First-principles data

r2SCAN+U predicts that MnZr$_2$TaO$_8$ (manganese zirconium tantalum oxide) (C2/m) (at a temperature of 600 K) has an upper cut-off frequency enclosing 50% of the integrated spectral thermal conductivity κ(ω) of 79 cm-1 and an upper cut-off frequency enclosing 90% of the integrated spectral thermal conductivity κ(ω) of 284 cm-1. r2SCAN+rVV10 predicts that AlGeSe (R-3m) (at a temperature of 600 K) has an upper cut-off frequency enclosing 50% of the integrated spectral thermal conductivity κ(ω) of 61 cm-1 and an upper cut-off frequency enclosing 90% of the integrated spectral thermal conductivity κ(ω) of 122 cm-1. r2SCAN+rVV10 predicts that BaP (P-62m) (at 300 K) has an upper cut-off frequency enclosing 50% of the integrated spectral thermal conductivity κ(ω) of 37 cm-1 and an upper cut-off frequency enclosing 90% of the integrated spectral thermal conductivity κ(ω) of 87 cm-1. r2SCAN gives TlSmW$_2$O$_8$ (thallium samarium tungsten oxide) (C2/c) (at a temperature of 600 K) an upper cut-off frequency enclosing 50% of the integrated spectral thermal conductivity κ(ω) of 77 cm-1 and an upper cut-off frequency enclosing 90% of the integrated spectral thermal conductivity κ(ω) of 628 cm-1. r2SCAN gives Ba2CuUO6 (I4/m) (at 300 K) an upper cut-off frequency enclosing 50% of the integrated spectral thermal conductivity κ(ω) of 94 cm-1 and an upper cut-off frequency enclosing 90% of the integrated spectral thermal conductivity κ(ω) of 468 cm-1. r2SCAN+U gives FeGaF6 (No. 148) (absolute temperature 600 K) an upper cut-off frequency enclosing 50% of the integrated spectral thermal conductivity κ(ω) of 80 cm-1 and an upper cut-off frequency enclosing 90% of the integrated spectral thermal conductivity κ(ω) of 280 cm-1. r2SCAN+U gives Ba$_2$FeO$_4$ (barium iron oxide) (P2$_1$/c) (at a temperature of 300 K) an upper cut-off frequency enclosing 50% of the integrated spectral thermal conductivity κ(ω) of 38 cm-1 and an upper cut-off frequency enclosing 90% of the integrated spectral thermal conductivity κ(ω) of 285 cm-1. r2SCAN predicts that TaMoN (tantalum molybdenum nitride) (P4/nmm) (at a temperature of 600 K) has an upper cut-off frequency enclosing 50% of the integrated spectral thermal conductivity κ(ω) of 123 cm-1 and an upper cut-off frequency enclosing 90% of the integrated spectral thermal conductivity κ(ω) of 212 cm-1.